Cl3HRb4 (Cmmm) by r2SCAN+rVV10 -> electron effective mass me* along the c direction 0.65 m_e, conduction-band effective mass along a 1.4 m_e, b-axis electron effective mass 3.2 m_e
K2AtF (P4/nmm) by r2SCAN+rVV10 -> in-plane (ab) electron effective mass 0.32 m_e, electron effective mass me* along the c direction 0.42 m_e
MgMn4O8 (R-3m) by r2SCAN+U -> in-plane (ab) electron effective mass 1.3 m_e, electron effective mass me* along the c direction 2.4 m_e
strontium indium zirconium sulfide (Sr2InZrS5) (Cmc2_1) by DFT (r2SCAN) -> conduction-band effective mass along a 0.51 m_e, electron effective mass me* along the c direction 0.58 m_e, b-axis electron effective mass 0.70 m_e
cesium molybdenum oxide (Cs2Mo7O22) (C2/c) by DFT (r2SCAN) -> b-axis electron effective mass 3.1 m_e, effective mass of electrons at an angle of 17° to the normal of the (100) plane 9.1 m_e
Na3AmI6 (C2) by r2SCAN+rVV10 -> electron effective mass me* at 8° to [101] 5.7 m_e, b-axis electron effective mass 23 m_e
CaYCuTeS2 (Cmcm) by DFT (r2SCAN) -> conduction-band effective mass along a 0.37 m_e, electron effective mass me* along the c direction 1.1 m_e, b-axis electron effective mass 2.8 m_e
Co6F11O (Amm2) by r2SCAN+U -> conduction-band effective mass along a 5.3 m_e
cesium thallium tin chloride (CsTl2Sn2Cl7) (Imm2) by r2SCAN+rVV10 -> electron effective mass me* along the c direction 1.0 m_e, b-axis electron effective mass 1.4 m_e, conduction-band effective mass along a 3.0 m_e
Na2Ag2MnCl6 (C2/m) by r2SCAN+U+rVV10 -> electron effective mass along a direction 10° from the reciprocal axis c* 0.38 m_e, b-axis electron effective mass 0.39 m_e, effective electron mass at 10° to the a direction 0.44 m_e
potassium silver uranium sulfide (KAgUS3) (Cmcm) by r2SCAN+rVV10 -> electron effective mass me* along the c direction 1.2 m_e, conduction-band effective mass along a 4.4 m_e
calcite-type zinc(II) carbonate by DFT (r2SCAN) -> in-plane (ab) electron effective mass 0.59 m_e, electron effective mass me* along the c direction 1.1 m_e